crystal	space group	case	functional	remark	result
Si–O bond cleavage by H3PO4 in the low-k organosilicate cluster model Si(CH3)(OH)2-OSiH3 in aqueous solution	-	4 additional explicit water molecules, 1 M etchant, associative mechanism	ωB97M-V/C-PCM//B3LYP-D4	this method missed its lab check	Gibbs free energy barrier at 25 °C (largest rise from the reactants or any preceding minimum) 84.6 kJ/mol; common logarithm of the transition-state theory (TST) rate per bond per second in 1 molar etchant at 25 °C -2.0
GaN (000-1) surface, 2×2, Ga adatoms, otherwise adsorbate-free	-	reaction NH2N(CH3)2(g) → NH2* + N(CH3)2* (dissociative adsorption; NH2 goes to the N rest atom and N(CH3)2 to the Ga adatom) at an adatom and the nearest rest atom (bare Ga and bare N), surface cell area 1.05 nm²	transition-state theory on RPBE//r²SCAN+rVV10	r2SCAN+rVV10 missed its lab check on barriers	common logarithm of the barrier-crossing frequency per free site, in s⁻¹, from the gas at 1 Torr and 700 °C -1.3; common logarithm of the barrier-crossing frequency per free site, in s⁻¹, from the gas at 1 Torr and 900 °C -0.9; common logarithm of the barrier-crossing frequency per free site, in s⁻¹, from the gas at 1 Torr and 1100 °C -0.5; common logarithm of the rate constant in s⁻¹ for the adsorbed reactant to cross the barrier at 700 °C 5.9; common logarithm of the rate constant in s⁻¹ for the adsorbed reactant to cross the barrier at 900 °C 7.1; common logarithm of the rate constant in s⁻¹ for the adsorbed reactant to cross the barrier at 1100 °C 7.9
wz-AlN with O impurities on 6.25% of anion lattice sites, compensated by vacancies on 2.08% of cation lattice sites	-	(0001) film at -2% biaxial strain, Al47N45O3 cell, lowest unconstrained path found for polarization reversal in 48 formula units	r²SCAN+rVV10	not checked against measurements	barrier height for polarization switching 91.6 meV per formula unit
amorphous In-Ga-Zn oxide (In:Ga:Zn = 1:3:6)	-	Ga atom (neighbours O at 1.84, 1.88 and 1.95 Å; H at 1.54 Å; nearest metal Zn at 2.86 Å; 1.54 Å from the defect) at an O vacancy holding one H (charge -1; as H on metal; the missing O was bonded to 2 Ga and 1 Zn; nearest metals Ga at 1.7 Å, Zn at 1.9 Å, Ga at 2.5 Å, Zn at 3.2 Å and Ga at 3.3 Å)	HSE06 on r²SCAN geometries	such values missed their lab check; a learned potential made the glass; it may ionize in a larger cell; metals trap two of the electrons, and in HSE06 such forms are almost never as stable as charge +1	⁷¹Ga NMR quadrupolar coupling parameter C_Q -30.0 MHz; η (EFG) 0.48
CH3COOH* on bare IrO2(110)	-	not dissociated, surface concentration 0.83E14 cm-2	rev-vdW-DF2	the same calculation in r2SCAN+rVV10 missed its lab check; the thin slab distorts; at best metastable, as a reacted form is lower in r2SCAN+rVV10	adsorption energy E_ads (negative = exothermic) -1.84 eV
reactant complex of the protolysis reaction Zr(N(CH3)2)4 + N2H4 → Zr(N(CH3)2)3(NH2NH) + HN(CH3)2 in the gas phase	-	2S+1 = 1	ωB97M-V//ωB97X-D3(BJ)	not checked against measurements	H − H(separated reactants) at 298 K -55.1 kJ/mol
amorphous Ga-Zn oxide (Ga:Zn = 5:1)	-	O atom (bonded to 3 Ga; 3.12 Å from the defect) at interstitial H (charge -1; as a hydroxyl; nearest metals Ga at 2.3 Å, Ga at 2.4 Å, Ga at 2.6 Å, Ga at 2.7 Å and Zn at 3.1 Å)	LAK on r²SCAN geometries	such values missed their lab check; a learned potential made the glass; metals trap two of the electrons	¹⁷O quadrupolar coupling constant C_Q 5.06 MHz
a-SiOₓ (x = 1.75, Si40O70 model)	-	one triplet O2 molecule, energetically preferred site in one glass model, centered 3.19 Å from the nearest atom of the unperturbed network, closest approach O–O at 3.10 Å	rev-vdW-DF2 on r²SCAN+rVV10 geometries	not checked against measurements; the glass is a bond-switching model; the search can miss sites where the gas takes an electron or reacts	incorporation energy relative to the isolated gas species (negative if bound) -0.29 eV
Mg substituting for one Co atom in the top layer of Co/Si-terminated CoSi2(110)	-	relaxed Mg position: off-site	RPBE on rescaled rev-vdW-DF2 geometries	the same calculation in rev-vdW-DF2 missed its lab check on pure metals	ΔE for host + Mg(s) → host with Mg replacing one Co + Co(s, ferromagnetic) 0.76 eV; E_segr from a like site at 3.8 Å depth to this site (negative if exothermic) -2.35 eV
aqueous [Pb(C2H3N3)2(H2O)3]²⁺	-	roughly square pyramidal, singlet, ligand bound by 2 ring N, protonated at ring N ×2; ligand, in any protonation state: 1,2,4-triazole	B3LYP-D4/C-PCM with no outer waters	-	oxygen–hydrogen bond length for the most positive hydrogen 0.971 Å; ZPE correction 511.3 kJ/mol; Pb coordination number 5
zero-bias (short-circuit) capacitor with Pt(110) contacts on both sides of a P21/c HfO2(001) layer	-	8 cation monolayers, lattice of the polar phase, twofold axis a pointing along the polar phase's long axis, fcc Pt pseudomorphically strained to the film, abrupt interfaces, one domain	r²SCAN+rVV10	not checked against measurements; the electrode is strained by up to 6.2%; an electrode reconstructed; an electrode reconstructed in the reference capacitor	total energy of the capacitor minus that of its polar-film counterpart -29 meV per formula unit; interface-and-field contribution to the energy relative to the polar capacitor 0.10 J/m^2
GeSe glass	-	reaction Ge-Se + CH3OH → Ge-OCH3 + H-Se of one molecule with one Ge-Se bond, at one 2.42 Å bond picked as typical, with the attacked Ge bonded to 3 Se and 1 Ge, and the leaving Se to 2 Ge at an angle of 93° to the bond, at the transition state	r²SCAN+rVV10	a learned potential made the glass; leaves out any barrier to the bond's final parting; a higher saddle may lie on the way	partial charge of the attacked germanium from Bader analysis 0.89 e; net atomic charge of the leaving Se from Bader analysis -0.36 e; Bader charge on the O atom of the molecule -1.20 e; partial charge (Bader) on the transferred H 0.21 e
cubic boron monoarsenide	-	Si–Si complex (Si_{B}–Si_{B}), ground-state structure at each charge state q	HSE06	the pair may not be bound; not checked against measurements	lowest eigenvalue of the elastic dipole tensor in charge state +1, with the Fermi level at the VBM (positive for lattice expansion) 20.2 eV; second-largest principal value of the elastic dipole tensor P_ij at q = +1 with the Fermi level at the valence band edge (positive sign for expansion) 26.2 eV; largest principal elastic dipole component, q = +1, Fermi level referenced to and set at the VBM (positive sign for lattice dilation) 26.6 eV
titanium(III) nitride	Fm-3m	ordered alloy with Nb substituting for 1 of 8 Ti atoms, neutral Ti7NbN8 cell of symmetry Fm-3m, in tension along [100], other stresses relaxed	r2SCAN	-	shortest Ti–N bond length at peak stress among bonds present in the unstrained crystal 2.05 Å; longest Ti-N distance at maximum stress among pairs that are neighbours in the undeformed lattice 2.43 Å; shortest Nb–N bond length at peak stress among bonds present in the unstrained crystal 2.13 Å; longest Nb-N distance at maximum stress among pairs that are neighbours in the undeformed lattice 2.40 Å
a-InGaZnO4 (6.9 OH/nm²)	-	band of the O-H stretch of OH bonded to Al and Zn (one mode per cell) at the reacting site after the step O-AlCl2* + H2O → O-AlCl(OH)* + HCl (earlier: AlCl3 monomer binds at O-H and loses Cl as HCl), 1.2 nm² supercell	r²SCAN+rVV10	such values missed their lab check in r2SCAN+rVV10; one small patch, and a learned potential made the glass; noisy force constants; the product may have lower forms	harmonic frequency ω 3810 cm-1; anharmonic vibrational frequency in the Morse approximation 3622 cm-1; vibrational wavenumber in the harmonic approximation with hydrogen exchanged for deuterium 2774 cm-1
HfSiO4 glass	-	reaction Si-O + H2S → Si-SH + H-O of one molecule with one Si-O bond, single typical site: bond length 1.62 Å, Si under attack with 4 O neighbors, departing O with 2 Si neighbors and a bond angle of 138°	rev-vdW-DF2 on r²SCAN+rVV10 geometries	the same calculation in r2SCAN+rVV10 missed its lab check on reaction energies; a learned potential made the glass; other bonds change too; the search is unsure in glasses with a metal	energy of the product minus that of the free molecule plus the empty glass 0.65 eV
the reaction Rh(acac)(cod)* → Rh(acac)* + cod* on Rh(111) precovered with 0.6 acac per nm²	-	1.57 nm² cell, acac: acetylacetonate, cod: 1,5-cyclooctadiene	RPBE//rev-vdW-DF2	DFT didn't follow the whole path; the reactant is unbound in this method, so this means little	barrier height from the adsorbed reactant to the transition state 1.80 eV
HfO2	Pca21	La on Hf's site next to Ta on Hf's site, charge -1, spin 1/2, about C1 symmetry, nucleus: Ta with 7 O at 1.94 to 2.26 Å, part of the defect and with the most spin	HSE06	transition-metal guests' couplings missed their lab check; much of the isotropic part may be the PAW potential's error; the PAW potential made test molecules' isotropic parts too large; the electron may be partly the host's own; the orbital term is left out, and may be large; the isotropic part lacks core polarization; in a test radical the isotropic part was over 25% off the all-electron value	isotropic hyperfine coupling constant of ¹⁸¹Ta -435 MHz
protonolysis reaction NbCl5(g) + PH3(g) → Nb(PH2)Cl4(g) + HCl(g)	-	-	ωB97X-D3(BJ)	-	ΔS‡(298 K, 1 bar) relative to separated reactants on the singlet surface -148.3 J/(mol K); ZPVE term in the enthalpy barrier for the singlet channel with respect to infinitely separated reactants -1.5 kJ/mol
bilayer of GaSe-type Ga2SSe (S-Ga-Ga-Se from the bottom) on GaSe sliding from AbbA BccB to AbbA CaaC stacking	-	stacking sequence read from the bottom up, capital letters denote anions, lattice-matched by strain	rev-vdW-DF2	not checked against measurements; sensitive to the choice of valence shells	interlayer binding energy (in AbbA BccB stacking) 15.57 meV/Å²; sliding barrier (out of AbbA BccB stacking) 15.95 meV per unit cell; sliding barrier per area (out of AbbA BccB stacking) 1.320 meV/Å²; sliding barrier (out of AbbA CaaC stacking) 13.20 meV per unit cell; peak interlayer shear stress (out of AbbA BccB stacking) 303 MPa
polar orthorhombic (space group No. 29) Hf0.5Zr0.5O2 co-substituted with Gd (6.25% of cation sites) and Ti (3.12% of cation sites) plus compensating O-site vacancies (1.56% of O sites)	-	zero stress, single Zr15Hf14Gd2TiO63 SQS, single domain, axis 1 ∥ long axis, axis 3 ∥ P (fluorite reference)	r2SCAN	not checked against measurements	e31 -2.18 C/m²; e32 -1.68 C/m²; e15 -0.27 C/m²; e24 0.71 C/m²
a-Ga-Zn-O (cation ratio Ga:Zn = 1:1)	-	Ga atom (bonded to 4 O; 3.36 Å from the defect) at an O vacancy holding one H (charge -1; as H on metal; the missing O was bonded to 2 Ga and 1 Zn; nearest metals Ga at 1.4 Å, Ga at 2.0 Å, Zn at 2.0 Å, Ga at 3.3 Å and Ga at 3.5 Å)	LAK on r²SCAN geometries	such values missed their lab check; a learned potential made the glass; metals trap two of the electrons; includes a lasting rearrangement of the glass	⁷¹Ga NMR quadrupolar coupling parameter C_Q 18.6 MHz
Ti2AlC	P63/mmc	P trapped at a vacancy of Ti	RPBE on rescaled r²SCAN geometries	not checked against measurements; the lone vacancy reconstructs, with one Al atom moved from its own site to a site of Ti	log10 of the vacancy concentration per host atom required to trap 50% of the P at 100 °C -37.8; log10 of the vacancy concentration per host atom required to trap 50% of the P at 400 °C -21.4; log10 of the vacancy concentration per host atom required to trap 50% of the P at 800 °C -13.9
thermal ALD of Cu on Cu(111) from Cu(hfac)2, then N2O	-	doses: 10 Pa for 2 s then 100 Pa for 10 s, with 5 s purges, hfac: hexafluoroacetylacetonate	a mean-field microkinetic model on optB88-vdW//rev-vdW-DF2 (worse than guessing on published processes)	this model missed its lab check; the precursor already loosens a ligand as it lands; the model has no sink for the precursor's carbon, so any that stays limits growth; saturation is unsure, as dense layers rebuild the surface; no growth of Cu, with solid C favoured; that may be false, as this functional puts deposition too far uphill	net growth per cycle of copper at a deposition temperature of 100 °C 0.00 atoms/nm²; net growth per cycle of copper at a deposition temperature of 200 °C 0.00 atoms/nm²
Ru(0001) surface with a (2×2) overlayer of O in hcp hollows at 0.25 ML coverage	-	band of the torsion of CH3 bonded to N (3 modes per cell) at the reacting site after the step Hf(NMe2)4 → Hf(NMe2)3* + NMe2*, 1.0 nm² supercell	rev-vdW-DF2	not checked against measurements; the product may have lower forms	infrared intensity per cell for polarization perpendicular to the surface 3.9 km/mol
a-In-Zn-O (cation ratio In:Zn = 5:1)	-	O atom (bonded to 4 In at 2.13 to 2.37 Å), non-defective cell, melt-quench realization 7	r2SCAN	such values missed their lab check; a learned potential made the glass	¹⁷O quadrupolar coupling constant C_Q 1.96 MHz; η (EFG) 0.14
yttrium interstitial in amorphous Si2N2O	-	charge +1 e, most stable site in each amorphous cell, cell-averaged	r2SCAN	this method missed its lab check; a learned potential made the glass; the guest binds to a flaw of the glass in some cells	shortest Y–X distance (X = any atom) 2.07 Å
wurtzite AlN	P63mc	Be on Al's site next to Mg on Al's site, charge 0, spin 1, about C1 symmetry, nucleus: Mg with 4 N at 1.99 to 2.21 Å, part of the defect, 3.8 Å from the atom with the most spin	PBEsol on HSE06 geometries	-	²⁵Mg quadrupolar coupling constant C_Q 14.7 MHz; net unpaired spin inside the atomic Voronoi polyhedron 0.027 electrons
amorphous Ga-Zn oxide (Ga:Zn = 1:2)	-	Ga atom (with a share of the trapped electrons; neighbours O at 1.88, 1.90 and 1.91 Å; nearest metal Zn at 2.42 Å; 4.68 Å from the defect) at interstitial H (charge -1; as a hydroxyl; nearest metals Ga at 2.5 Å, Zn at 2.6 Å, Zn at 2.7 Å, Zn at 2.8 Å and Ga at 2.8 Å)	HSE06 on r²SCAN geometries	such values missed their lab check; a learned potential made the glass; metals trap two of the electrons, and in HSE06 such forms are almost never as stable as charge +1	⁷¹Ga NMR quadrupolar coupling parameter C_Q -13.1 MHz; η (EFG) 0.56
hydroxylated α-Al2O3(0001) surface with 15.3 nm⁻² of bridging OH	-	reaction O-H* + SiMe(OMe)3 → O-SiMe(OMe)2* + MeOH (first ligand exchange), 1.37 nm² surface cell	r²SCAN+rVV10	the saddle may be that of another motion	zero-point energy correction to the activation barrier from the adsorbed state -0.02 eV; zero-point correction to E_TS − E(separated reactants) 0.00 eV
interstitial hydrogen in amorphous indium tin zinc oxide (In:Sn:Zn = 4:1:1)	-	site average	HSE06	a learned potential made the glass; not checked against measurements; the RPA puts such levels lower in energy	+1/-1 charge-state transition level measured downward from the CBM (non-hydride configurations excluded at -1) -1.37 eV
F/Si(100) at a coverage of 13.5 atoms/nm² (starting from the clean p(2×2) buckled-dimer surface)	-	one impact of a neutral 25 eV Ar atom, incident along the normal, aimed at a point 0.1 Å from the highest atom, which is F, on a line that passes 0.10 Å from F 1.0 Å above the top and 1.01 Å from Si 0.2 Å below the top, slab at 0 K, depths below the host's highest atom, negative above it	r²SCAN molecular dynamics	one trajectory, not a mean	ΔE_pot(t = 1.2 fs) -0.01 eV; ΔE_pot(t = 7.1 fs) 0.15 eV; ΔE_pot(t = 13.1 fs) 2.11 eV; ΔE_pot(t = 19.9 fs) 9.55 eV; ΔE_pot(t = 36.5 fs) 5.83 eV; ΔE_pot(t = 61.2 fs) 7.13 eV